Calculated properties

Formula, Space group, Method, Calculated band gap E_g [eV], measured
monoclinic aluminium sulfide, C2/m, r²SCAN50, 5.86, "Al2S3 (α, P61): band gap 4.1 eV (300 K)"
rhombohedral calcium zirconate, R-3, PBE0+SOC, 7.29, -
K2NiF4-type Rb2MgF4, -, r2SCAN meta-GGA, 7.31, -
rhombohedral RbCd4P2As, R-3m, HSE06 hybrid DFT, 0.56, -